Calculated properties

Task: estimate the r2SCAN on HSE06 geometries result for P on the Al site in α-aluminium oxide (charge +1, spin 1/2, about C3 symmetry, nucleus: Al with 6 O at 1.83 to 1.97 Å, 3.67 Å from the atom with the most spin, mean of 3 alike) (remark: this charge is never the stable one).
Answer: quadrupole coupling constant CQ(²⁷Al) -2.63 MHz and site spin magnetisation (Voronoi-cell integration) 0.003 electrons